Simulation summary

Fe on Ga's site next to interstitial Be in wurtzite GaN (P63mc) (charge +1, spin 2, about Cs symmetry, nucleus: Fe with 4 N at 1.93 to 2.19 Å and 1 Be at 2.24 Å, part of the defect and with the most spin) was studied in DD-PBE0 on HSE06 geometries (remark: transition-metal guests' couplings missed their lab check; the orbital term is left out, and may be large), where its ⁵⁷Fe Fermi contact coupling equals -5.77 MHz and its iron-57 axial hyperfine constant (A∥ − A_iso)/2 equals 5.46 MHz.